DFT results

cadmium magnesium zinc selenide (CdMgZn2Se4) in P-42m
functional: PBE
remark: without LO-TO splitting
highest phonon wavenumber at q = 0 (without LO–TO splitting): 284 1/cm

AsGa2N3 in Imm2
functional: PBEsol
remark: without LO-TO splitting
highest phonon wavenumber at q = 0 (without LO–TO splitting): 668 1/cm

Hf3Co3Ge2Si in P-6
functional: PET-OMat-S (machine-learned potential)
remark: without LO-TO splitting
highest phonon wavenumber at q = 0 (without LO–TO splitting): 400 1/cm

Al4ISe2S in Cm
functional: PET-MAD-S 1.6 (machine-learned potential)
remark: without LO-TO splitting
highest phonon wavenumber at q = 0 (without LO–TO splitting): 518 1/cm